r2SCAN+rVV10 predicts that the band of the bend of HfH bonded to five C, N and O (mixed with the torsion of OH bonded to Si; one mode per cell) at the reacting site after the step O-Hf(C5H5)(NMe2)2* → O-HfH(C5H5)(NMe2)* + MeN=CH2 (earlier: HfCp(NMe2)3 binds at O-H and loses NMe2 as HNMe2) on (101)-oriented alpha-cristobalite SiO2 with 4.9 Q3 Si-OH surface sites per nm² (lateral cell size 1.6 nm²) (remark: such values missed their lab check in r2SCAN+rVV10; the product may have lower forms) has a harmonic wavenumber of 764 cm-1 and a harmonic wavenumber with D in place of H of 545 cm-1.
rev-vdW-DF2 predicts that the band of the Ge-Cl stretch of Cl bonded to Ge (one mode per cell) at the reacting site before the step SiCl2(g) + Cl* → SiCl3* (at a surface Ge atom next to Ge) on Cl-covered Si(001)-2×1 (2.4 nm² cell) has a harmonic wavenumber of 386 cm-1.